K2In2S3Te (space group C2, #5), +2% biaxial strain in the (010) plane by PET-OMat-S (machine-learned potential) -> volume per atom 34.3 Å3/atom
alpha-B (space group R-3m, #166), +0.8% uniaxial strain along [11-20] by DFT (PBEsol) -> hole effective mass (harmonic mean over directions) 0.281 m₀, elastic strain energy 0.404 meV/atom, uniaxial tensile stress (negative in compression) 3.354 GPa [expt.: unstrained B (β-rhombohedral, R-3m): hole mass 1.8 m_e]